Compound; Symmetry; Method; Energy of mixing from K3RbAg2Bi2 and Na3RbAg2Bi2 in the Pm structure [meV/atom]
K2NaRbAg2Bi2; Pm; DFT-LDA; 1.229